Calculated properties

Formula & Case & Method & Remark & Result \\
\hline
α-quartz silicon(IV) oxide & carbon at the silicon position, net magnetization 1 μB (q = -1), 0 μB (q = -2) & HISS & it has rearranged away from the named sites; one charge is never the lowest (negative U); the same atoms are lower as another defect; such values missed their lab check & vertical photoionisation energy for electron release from charge state -2 2.94 eV; vertical luminescence energy for valence-band hole capture, initial defect charge -2 6.04 eV \\
amorphous Si₄O₅N₂ with one added Zn atom & ensemble mean over amorphous models, lowest-energy site in each & r2SCAN meta-GGA & not checked against measurements; a learned potential made the glass; charge or spin leaves the guest in some cells & double donor level (2+/+) above E_v 1.30 eV; donor level (+/0) above E_v 1.67 eV \\
low-density amorphous InGaZnO₄ (5.53 g/cm³) & O atom (bonded to 1 In and 2 Ga at 1.80 to 2.17 Å), sample 7, generated by quenching, no defect introduced & r2SCAN with semicore states & such values missed their lab check; a learned potential made the glass & electric quadrupole coupling constant C_Q of the O-17 nucleus 4.82 MHz \\
amorphous HfO2 with 6.7 OH per nm² & reaction O-[C4H12NSi]* + Hf(MeCp)2Me2 → O-Hf(MeCp)2Me* + [C4H12NSi]Me (Hf(MeCp)2Me2 = dimethylbis(methylcyclopentadienyl)hafnium) at a full inhibitor layer of bis(dimethylamino)dimethylsilane (bound by SiMe2(NMe2)2 + H* → SiC4H12N* + C2H7N; 1.7 per nm²), less one molecule per cell,, 1.19 nm² cell, gas at 10 Pa & transition-state theory on r2SCAN+rVV10 & not checked against measurements; an unconfirmed saddle; one patch of a glass that a learned potential made; other bonds change too; with estimated vibrations & log10(A / s⁻¹) for the reaction from the adsorbed state at 250 °C 11.5; log k (base 10, k in s⁻¹) for the surface reaction from the adsorbed state at 250 °C -16.3 \\
non-crystalline In–Ga–Zn oxide with [In]:[Ga]:[Zn] = 5:1:6 & O atom (bonded to 2 In and 2 Zn at 1.98 to 2.30 Å), sample 3, generated by quenching, no defect introduced & HSE06 on r2SCAN geometries & such values missed their lab check; a learned potential made the glass & electric quadrupole coupling constant C_Q of the O-17 nucleus -2.37 MHz \\
amorphous phase of Zr₂Al₂O₇ & reaction Al-O + NH3 → Al-NH2 + H-O of one molecule with one Al-O bond, for cleavage of an individual 1.85 Å Al–O bond chosen for a low-lying transition state, target Al bearing 5 O, departing O shared by 1 Al and 3 Zr at 91°, 101° and 110° to that bond & PBE0-D3(BJ) on r2SCAN+rVV10 geometries & a learned potential made the glass; the attacked bond doesn't fully break & calculated Γ-point band gap of the cell at the transition state 5.56 eV; calculated zone-center band gap of the reacted supercell 5.76 eV \\
amorphous In-Ga-Zn oxide (In:Ga:Zn = 1:2:1) & O atom (bonded to 3 Ga; to 3 Ga and 1 Zn without the defect; 3.97 Å from the defect) at interstitial H (charge +1; as a hydroxyl; nearest metals Zn at 2.3 Å, Ga at 2.5 Å, In at 2.7 Å, Zn at 2.8 Å and Ga at 3.0 Å) & r2SCAN meta-GGA & not checked against measurements; a learned potential made the glass; includes a lasting rearrangement of the glass; without the cell's charged background, about 0.2 eV higher per unit of positive charge; with the core hole its sign may differ & initial-state O 1s core-level shift (CLS) from the mean O binding energy in the defect-free film 0.01 eV; O 1s binding energy shift in the initial-state approximation, relative to the same atom without the defect -0.23 eV \\
gas-phase dissociative ionization e⁻ + MeNH2 → CH3⁺ + NH2 + 2 e⁻ & parent molecule: methylamine & CCSD(T)//ωB97X-D3(BJ) & - & thermodynamic energy threshold E_thr at 0 K 13.33 eV \\
gas-phase dissociation HiPr-amd → CH3CHNHC(CH3)NCH(CH3)2 + CH3 & parent molecule: N,N'-diisopropylacetamidine & B2GP-PLYP-D3(BJ)//ωB97X-D3(BJ) & not checked against measurements & bond dissociation energy (BDE) at 0 K 3.39 eV \\
non-crystalline In–Ga–Zn oxide with [In]:[Ga]:[Zn] = 4:2:3 & In atom (bonded to 5 O; 3.49 Å from the defect) at an O vacancy holding one H (charge +1; as H on metal; the missing O was bonded to 3 In and 1 Zn; nearest metals In at 2.1 Å, In at 2.3 Å, Zn at 2.4 Å, In at 2.7 Å and Zn at 3.1 Å) & r2SCAN meta-GGA & such values missed their lab check, which had only other elements; a learned potential made the glass & C_Q (e²qQ/h) of ¹¹⁵In 136 MHz; electric field gradient asymmetry parameter 0.75 \\
zinc-blende boron nitride & sulfur at the nitrogen position, most stable configuration of each charge state & HSE06 hybrid DFT & not checked against measurements & defect relaxation volume in charge state +1 at E_F = E_VBM 9.2 Å³; relaxation volume in charge state +1 with the Fermi level at the conduction band minimum 9.7 Å³; strain derivative of the defect formation energy, dE_f/dε, for biaxial tension in the (001) plane, q = +1, E_F at the VBM -360 meV/%; rate of change of formation energy with axial tensile strain, stress applied along [110] only, charge +1, electron chemical potential at the valence band maximum -182 meV/% \\
reaction Ti(C6H6)2* → Ti(cyclo[CCHCHCHCHCH])(C6H6)* + H* on Si-terminated C54-TiSi2(111) & - & RPBE//rev-vdW-DF2 & the reactant is unbound in this method, so this means little & E_TS − E_IS, with the adsorbed reactant as initial state 0.75 eV \\
reaction HI* + O* → OH* + I* on Al-terminated θ-CuAl2(001) & - & rev-vdW-DF2 & this method missed its lab check & activation barrier from reactants adsorbed at infinite separation 0.12 eV \\
the transition state of the gas-phase abstraction SiH(N(CH3)2)3 + H → Si(N(CH3)2)3 + H2 & doublet path & ωB97X-D3(BJ) & - & imaginary-mode wavenumber (magnitude) 894 1/cm; Hirshfeld charge of the first reactant fragment 0.08 e; excess of spin-up over spin-down electrons on the first reactant's atoms 0.47 \\
amorphous In-Ga-Zn oxide (In:Ga:Zn = 2:1:3) & O atom (bonded to 2 In and 1 Ga; 3.01 Å from the defect) at interstitial H (charge +1; as a hydroxyl; nearest metals Zn at 2.5 Å, Zn at 2.5 Å, In at 2.7 Å, Zn at 2.7 Å and In at 3.0 Å) & r2SCAN meta-GGA & such values missed their lab check; a learned potential made the glass; the sign means little, as η is near 1 & electric quadrupole coupling constant C_Q of the O-17 nucleus -4.77 MHz; electric field gradient asymmetry parameter 0.91 \\
the reaction HCHO* → CH2* + O* on Al/Rh-terminated RhAl(110) & - & rev-vdW-DF2 & - & length of the breaking C-O bond in the transition state 2.06 Å; imaginary frequency of the transition state (magnitude, rigid slab) 296 1/cm; q_Bader(ads) at the TS -1.44 e; ZPE difference between transition state and initial state -0.08 eV \\